r2SCAN predicts that GaZnIrCa (C2/m, No. 12) has a permittivity at 633 nm (ε1) of -2.9 and a permittivity at 633 nm (ε2) of 16.